Simulation summary

Q: What does PET-OMat-S (machine-learned potential) give for Zn₆In₂N [#225]?
A: The polycrystalline shear modulus in the Voigt-Reuss-Hill approximation is 6.76 GPa, the isotropic Young's modulus in the Voigt–Reuss–Hill (VRH) scheme is 19.55 GPa, the C11 is 73.07 GPa, the C12 is 53.00 GPa, the C44 is 5.16 GPa and the isotropic Poisson ratio (VRH) is 0.445.